{"compound": "alpha-PbO", "space_group": "P4/nmm", "method": "r²SCAN+rVV10", "calculated electronic band gap [eV]": 1.48, "experimental value": "band gap 1.92 eV (α-PbO litharge, tetragonal)"}
{"compound": "Co8NbTa2Ti", "space_group": "P3m1", "method": "PBEsol", "calculated electronic band gap [eV]": 0.00}
{"compound": "PbSeSnTe", "space_group": "P4/mmm", "system": "+2% axial strain along [110] at fixed cross-section", "method": "LDA", "calculated electronic band gap [eV]": 0.00}
{"compound": "AgCl6CsInK", "space_group": "P4/nmm", "method": "HSE06@PBE", "calculated electronic band gap [eV]": 2.23}